First-principles data

When cubic (zinc blende) Al0.67Sc0.33N with 6.25 cation% substitutional Zn and compensating N vacancies (2.08% of N sites) (zero pressure, one Al29Sc16Zn3N47 SQS) is calculated with PBEsol (remark: not checked against measurements), the a-axis lattice parameter is 4.542 Å. When Ti at the Zr position in zircon (ZrSiO4) is calculated with G₀W₀@r²SCAN + r²SCAN relaxation energies (remark: less sure for a partly filled d or f shell; the host's gap may be too narrow; not converged with the cell's size; not checked against measurements), the (0/−1) thermodynamic transition level above the valence band edge is 4.11 eV. We ran DD-r²SCAN on Sb at the N position in hexagonal GaN (most stable geometry for each charge state) (remark: the spin is unsure; not checked against measurements) and found that its lowest of the three principal elastic dipole components, charge +2, Fermi level pinned to the VBM (positive = lattice dilation) is 28.9 eV, its middle principal elastic dipole moment at charge +2, Fermi level at VBM (sign convention: positive expands the crystal) is 28.9 eV and its largest principal elastic dipole component, q = +2, Fermi level referenced to and set at the VBM (positive sign for lattice dilation) is 32.7 eV. We ran PBEsol on Ba-doped m-ZrO2 (P21/c), 3.12 cat% Ba, with 1.56% compensating O vacancies (+1% biaxial strain relative to the polar phase's (111) plane, lowest-energy orientation for this phase, one Zr31BaO63 SQS cell) (remark: not checked against measurements) and found that its one third of the trace of the static dielectric tensor at fixed strain is 22.3, its clamped static out-of-plane κ for a long axis about 55° and a 2-fold axis about 55° to the film normal, the normal lying in the obtuse angle is 23.9, its mean high-frequency relative permittivity is 5.47, its lowest principal static κ at fixed strain is 19.5, its second-largest principal static permittivity at constant strain is 23.0 and its largest eigenvalue of the static dielectric tensor at fixed strain is 24.3.